First-principles data

According to r2SCAN, intermetallic Fe2Pt2PdNi2 (001) (C2/m) (d_slab = 11.7 Å) has a mean NN distance of 2.538 Å, a z_max − z_min of the slab's atomic positions of 10.58 Å and a shortest interatomic contact of 2.491 Å.
According to HSE06, Cu_{Zn} (site 3 of 4) in magnesium zinc oxide (MgZn2O3) (Amm2) (sublattice concentration 1/8) (remark: doubtful: it includes the strain energy of another functional's geometry) has an energy of substitution of 1.81 eV.
According to HISS, a (100) film of K2NaScF6 (about 12 Å thick, with H for the outermost F) has an ionization potential of 5.81 eV.
At the rev-vdW-DF2 level, Zr3AlC2 MAX phase (P63/mmc) shows a density of states within about 0.4 eV of the Fermi energy of 0.307 states/eV per atom.
According to PBEsol, CsK2OCl (P4/mbm) has a single-crystal elastic constant C44 of 8.45 GPa, a highest zone-center phonon frequency of the computed cell of 272.7 cm^-1, a νH of 0.259, a longitudinal wave speed cL in a polycrystal of 3.399 km s⁻¹, a transverse acoustic velocity vT in polycrystalline form of 1.940 km s⁻¹ and a θD from the mean sound velocity of 208.3 K.
According to LDA, Ag_{Ni} in intermetallic RuPt2NiAl4 (I4/mmm) (sublattice concentration 1/4) has a density of states within about 0.4 eV of the Fermi energy of 0.340 states/eV per atom.
According to PBEsol, CoAu3Al6 (P3m1) has a bulk modulus B0 of 128 GPa.
According to PBEsol, the (100) surface of RbCuF3 (I4/mcm) (8.8 Å film) has an E_vac − EF of 6.06 eV.